Simulation summary

DD-PBE0 on HSE06 geometries run on Si (elemental silicon), substitutional Rh atom, charge 0, spin 1/2, about C3v symmetry, nucleus: Si with 1 Rh at 2.30 Å and 3 Si at 2.35 to 2.39 Å, 3.9 Å from the atom with the most spin, mean of 3 alike (remark: sensitive to the k-mesh; the isotropic part lacks core polarization) finished: isotropic ²⁹Si hyperfine coupling a = -5.72 MHz, axial ²⁹Si hyperfine coupling b (A∥ = a + 2b) = -2.50 MHz